Calculated properties

wurtzite-structured AlN(0001) thin film with ruthenium (0001) top and bottom electrodes shorted together, 8 cation planes thick, hcp Ru strained to fit the film, abrupt single-domain model, at the interface that the polarization points toward; r2SCAN+rVV10 (remark: not checked against measurements); density of atomic contacts across the interface between film-side Al and electrode-side Ru: 24.0 per nm²; shortest Al(film)–Ru(electrode) distance: 2.65 Å; average Al(film)–Ru(electrode) bond length: 2.85 Å
shorted thin-film capacitor of wurtzite-structured AlN(0001) with O-terminated RuO₂(100) as top and bottom electrodes, 8 cation planes thick, rutile RuO2 strained to fit the film, single domain, at the interface that the polarization points away from; r2SCAN+rVV10 (remark: not checked against measurements; an electrode reconstructed; an interface reacted); density of atomic contacts across the interface between film-side Al and electrode-side Ru: 6.0 per nm²; shortest Al(film)–Ru(electrode) distance: 2.83 Å; average Al(film)–Ru(electrode) bond length: 3.11 Å